First-principles data

| formula | space group | functional | formation energy [eV atom⁻¹] |
|---|---|---|---|
| WC-type molybdenum phosphide | - | r²SCAN | -0.7 |
| MnNiSi2 | P21 | r2SCAN+rVV10 | -0.4 |